First-principles data

Q: What does PBEsol ΔSCF on r2SCAN+rVV10 geometries give for a C atom (in C6H5S; bonded to H and 2 C, and to Co of the surface; C-C 1.43 to 1.44 Å, C-surface Co 2.32 Å; one of 2 alike) of reacted PhSH (split into C6H5S (on Co) and H (on Co)) on adsorbate-free Co (0001) facet (coverage 1.19 per nm²) (remark: not checked against measurements; other products may be lower)?
A: The core-level C 1s binding-energy shift (relative to C bonded to H and 2 C in gaseous PhSH, 1.39 and 1.40 Å from its heavy neighbours, after adding the adsorbate-free surface's work function) is -0.54 eV.

Q: What does r²SCAN give for the O_C–O_i pair in 4H-silicon carbide (4H polytype, charge 0, C1 but nearly Cs symmetry, atom: the other of the defect's two O, with 2 Si as neighbours)?
A: The largest principal self-force constant with all other atoms frozen is 59.0 eV/Å², the middle eigenvalue of the on-site force-constant matrix with all other atoms held fixed is 15.9 eV/Å² and the on-site IFC (softest axis, other atoms fixed) is 5.87 eV/Å².